We ran harmonic transition-state theory on rev-vdW-DF2 on the reaction NiCp2* + H* → Ni(Cp)* + CpH* on Ni(111) (remark: this method missed its lab check on barriers; the path may rise further; only an estimate, as no saddle converged) and found that its log10 of the forward rate constant in s⁻¹ (200 °C, per site at unit coverages) is 5.4, its log10 of the forward rate constant in s⁻¹ (300 °C, per site at unit coverages) is 6.5, its log10 of the forward rate constant in s⁻¹ (400 °C, per site at unit coverages) is 7.3 and its log10 of the backward rate constant in s⁻¹ (300 °C, per site at unit coverages) is -2.1. When RhCl(CO)* → RhCl* + CO* over RhAl(110) terminated by Al and Rh, Cl precoverage 4.0 nm⁻² (1.01 nm² surface supercell) is calculated with harmonic transition-state theory on RPBE//rev-vdW-DF2 (remark: the layer rearranges into a higher form than its reference, and a lower one may exist; the barrier may be too high, as the path starts above the reactants' lowest state), the log10 of the forward rate constant in s⁻¹ (200 °C) is 0.9, the log10 of the forward rate constant in s⁻¹ (300 °C) is 3.0 and the log10 of the forward rate constant in s⁻¹ (400 °C) is 4.5. When SiCl$_{3}$F* → SiCl$_{3}$* + F* on the Si/Ti-terminated C54-TiSi$_{2}$(131) surface (lattice parameters a < b < c) is calculated with harmonic transition-state theory on RPBE//rev-vdW-DF2 (remark: the path may rise further; only an estimate, as no saddle converged; further bonds break past the saddle; the reactant is unbound in this method, so this means little), the log10 of the forward rate constant in s⁻¹ (200 °C) is 11.6, the log10 of the forward rate constant in s⁻¹ (300 °C) is 11.7 and the log10 of the forward rate constant in s⁻¹ (400 °C) is 11.8. When the reaction OH* → H* + O* on Ru/Si-terminated CsCl-type RuSi(110) precovered with 13.4 O per nm² (0.97 nm² surface supercell) is calculated with harmonic transition-state theory on RPBE//rev-vdW-DF2 (remark: the surface itself rearranges; the layer rearranges into a lower form than its reference; the layer has a lower arrangement that the search missed; the barrier may be too high, as the path starts above the reactants' lowest state; counts from the reactant's rearranged layer; the top may be too high, as its layer is in a higher form than the reactant's; may include a further rebuilding of the surface), the log10 of the forward rate constant in s⁻¹ (200 °C) is -7.2, the log10 of the forward rate constant in s⁻¹ (300 °C) is -3.8 and the log10 of the forward rate constant in s⁻¹ (400 °C) is -1.4.